r²SCAN+rVV10 run on ZrO2(-111) (monoclinic, fluorinated surface, 18.0 F/nm²), top Zr atom (originally bonded to 6 F; already out on the surface, 6.4 Å from its lattice site) carrying 1 CF3COO (the surface has 1 F fewer), restructured surface, 1.33 nm² supercell (remark: a state may be metastable; the surface has many rebuilt forms, and lower ones may exist; the surface is metastable, as it has a lower form) finished: Bader charge of the Zr atom = 2.84 e, total Bader charge of the ligands = -0.71 e, outward displacement of the Zr atom = -0.36 Å, length of the Zr atom's shortest bond to the surface = 2.10 Å, number of the Zr atom's remaining bonds to the surface = 3